α-Al2O3, C atom occupying an O lattice site complexed with a Si atom occupying an Al lattice site, charge +1, spin 1, about C1 symmetry, nucleus: Al with 5 O at 1.81 to 1.99 Å and 1 C at 2.18 Å, 2.18 Å from the atom with the most spin by r2SCAN on HSE06 geometries (remark: the isotropic part lacks core polarization) -> isotropic ²⁷Al hyperfine coupling a 26.7 MHz, axial ²⁷Al hyperfine coupling b (A∥ = a + 2b) 6.07 MHz
AlN, O atom occupying a N lattice site complexed with a Zr atom occupying an Al lattice site, charge 0, spin 1, about Cs symmetry, nucleus: Al with 4 N at 1.85 to 1.90 Å, 3.33 Å from the atom with the most spin by HSE (remark: the ground state is unsure; the isotropic part lacks core polarization) -> isotropic ²⁷Al hyperfine coupling a 4.95 MHz, axial ²⁷Al hyperfine coupling b (A∥ = a + 2b) 0.35 MHz